Simulation summary

crystal  symmetry  method  net magnetization [μB/atom]
RbLiSnO2  C2/m  optB86b-vdW  0.0
K2PtZnO  I4mm  r²SCAN  0.0
Li4ThGe2  R-3m  r²SCAN  0.0
calcium dioxide  Pa-3  r²SCAN  0.0